Simulation summary

formula	case	functional	remark	result
amorphous Ga-Zn oxide (Ga:Zn = 1:1)	O atom (bonded to 1 Ga and 2 Zn; 2.41 Å from the defect) at an O vacancy with one H 2.4 Å away (charge -1; as H on metal; the missing O was bonded to 1 Ga and 2 Zn; the metals nearest to the vacant site are Ga at 1.4 Å, Zn at 1.6 Å, Zn at 1.7 Å, Ga at 3.3 Å and Ga at 3.4 Å)	HSE06 on r2SCAN geometries	such values missed their lab check; a learned potential made the glass; metals trap two of the electrons	C_Q(¹⁷O) 4.53 MHz
a-InGaZnO (In:Ga:Zn = 5:1:3)	O atom (bonded to 3 In and 1 Zn; 3.30 Å from the defect) at an O vacancy with one H 3.0 Å away (charge -1; as H on metal; the missing O was bonded to 1 Ga and 2 Zn; the metals nearest to the vacant site are Ga at 1.6 Å, Zn at 1.7 Å, Zn at 2.0 Å, Zn at 3.0 Å and Zn at 3.2 Å)	r2SCAN	such values missed their lab check; a learned potential made the glass; it may ionize in a larger cell; metals trap two of the electrons, and in HSE06 such forms are almost never as stable as charge +1	C_Q(¹⁷O) 1.70 MHz; quadrupolar asymmetry parameter ηQ 0.59
amorphous indium-zinc oxide (2:1 In:Zn)	O atom (bonded to 3 In at 2.04 to 2.12 Å) (the lower in coupling of 2 such), defect-free, melt-quenched sample 3	LAK on r2SCAN geometries	such values missed their lab check; a learned potential made the glass	C_Q(¹⁷O) 1.39 MHz
amorphous gallium-zinc oxide (2:1 Ga:Zn)	O atom (bonded to 1 Ga and 3 Zn; 3.20 Å from the defect) at interstitial H (charge +1; as a hydroxyl; nearest metals Zn at 2.4 Å, Zn at 2.5 Å, Ga at 2.6 Å, Zn at 2.7 Å and Ga at 3.0 Å)	LAK on r2SCAN geometries	such values missed their lab check; a learned potential made the glass; includes a lasting rearrangement of the glass; the sign means little, as η is near 1	C_Q(¹⁷O) 2.59 MHz
amorphous indium-gallium oxide (3:1 In:Ga)	O atom (bonded to 1 In and 2 Ga; 2.32 Å from the defect) at interstitial H (charge -1; as H on metal; nearest metals In at 1.8 Å, In at 2.3 Å, Ga at 2.4 Å, Ga at 2.6 Å and Ga at 2.9 Å)	LAK on r2SCAN geometries	such values missed their lab check; a learned potential made the glass; it may ionize in a larger cell; usually not the lowest form at this charge	C_Q(¹⁷O) 5.47 MHz
amorphous In-Ga oxide (In:Ga = 1:2)	O atom (bonded to 1 In and 2 Ga at 1.82 to 2.22 Å), defect-free, quenched sample 6	r2SCAN with semicore states	such values missed their lab check; a learned potential made the glass	C_Q(¹⁷O) 5.01 MHz
amorphous Ga-Zn oxide (Ga:Zn = 1:2)	O atom (bonded to 2 Ga and 1 Zn; 3.12 Å from the defect) at an O vacancy holding one H (charge -1; as H on metal; the missing O was bonded to 1 Ga and 3 Zn; nearest metals Zn at 1.3 Å, Ga at 1.7 Å, Zn at 2.0 Å, Zn at 2.1 Å and Zn at 3.2 Å)	LAK on r2SCAN geometries	such values missed their lab check; a learned potential made the glass; it may ionize in a larger cell; metals trap two of the electrons, and in HSE06 such forms are almost never as stable as charge +1	C_Q(¹⁷O) -3.50 MHz
a-InGaZnO (In:Ga:Zn = 3:1:1)	O atom (bonded to 2 In and 2 Ga; 4.00 Å from the defect) at an O vacancy holding one H (charge -1; as H on metal; the missing O was bonded to 2 In and 2 Zn; nearest metals Zn at 1.7 Å, Zn at 1.9 Å, In at 2.4 Å, Zn at 2.5 Å and Ga at 3.2 Å)	LAK on r2SCAN geometries	such values missed their lab check; a learned potential made the glass; it may ionize in a larger cell; metals trap two of the electrons, and in HSE06 such forms are almost never as stable as charge +1; includes a lasting rearrangement of the glass	C_Q(¹⁷O) -1.90 MHz
amorphous In-Ga-Zn oxide (In:Ga:Zn = 1:1:2)	O atom (neighbours Zn at 1.90 Å (which has 3 O), Ga at 1.90 Å (4 O), Zn at 2.02 Å (4 O); 3.12 Å from the defect) at an O vacancy with one H 3.7 Å away (charge -1; as H on metal; the missing O was bonded to 2 Ga and 1 Zn; the metals nearest to the vacant site are Zn at 1.4 Å, In at 1.9 Å, Zn at 2.3 Å, Ga at 3.0 Å and Zn at 3.3 Å)	r2SCAN	such values missed their lab check; a learned potential made the glass; metals trap two of the electrons, and in HSE06 such forms are almost never as stable as charge +1	C_Q(¹⁷O) 2.91 MHz; quadrupolar asymmetry parameter ηQ 0.48
amorphous indium-gallium oxide (1:5 In:Ga)	O atom (bonded to 1 In and 2 Ga; 3.04 Å from the defect) at interstitial H (charge -1; as a hydroxyl; nearest metals Ga at 2.4 Å, Ga at 2.7 Å, In at 2.7 Å, Ga at 2.8 Å and In at 3.2 Å)	r2SCAN	such values missed their lab check; a learned potential made the glass; it may ionize in a larger cell; metals trap two of the electrons, and in HSE06 such forms are almost never as stable as charge +1; the sign means little, as η is near 1	C_Q(¹⁷O) -4.39 MHz; quadrupolar asymmetry parameter ηQ 0.99
amorphous Ga-Zn oxide (Ga:Zn = 5:1)	O atom (bonded to 2 Ga; to 3 Ga without the defect; 2.68 Å from the defect) at an O vacancy holding one H (charge +1; as H on metal; the missing O was bonded to 3 Ga; nearest metals Ga at 1.8 Å, Ga at 2.3 Å, Ga at 3.1 Å, Zn at 3.1 Å and Ga at 3.5 Å)	LAK on r2SCAN geometries	such values missed their lab check; a learned potential made the glass	C_Q(¹⁷O) 5.54 MHz
amorphous indium-gallium oxide (2:1 In:Ga)	O atom (bonded to 1 In and 2 Ga; 2.50 Å from the defect) at an O vacancy with one H 4.1 Å away (charge -1; as H on metal; the missing O was bonded to 1 In and 2 Ga; the metals nearest to the vacant site are In at 1.6 Å, In at 1.6 Å, In at 2.9 Å, In at 3.2 Å and Ga at 3.5 Å)	r2SCAN	such values missed their lab check; a learned potential made the glass; metals trap two of the electrons, and in HSE06 such forms are almost never as stable as charge +1	C_Q(¹⁷O) 5.99 MHz; quadrupolar asymmetry parameter ηQ 0.18